First-principles data

Crystal; Symmetry; Functional; Reflection dip wavelength λ_dip [nm]; Reflectivity at the dip [%]
Ca4BiAsN; I4mm, #107; r2SCAN+rVV10; 700; 3
Mg2NiRhSb2; Ibam, #72; r²SCAN; 500; 31
C20H20AsF6O4S8; P-1, #2; r2SCAN+rVV10; 670; 6
Sr3Ga9Al2; Immm, #71; r²SCAN; 740; 59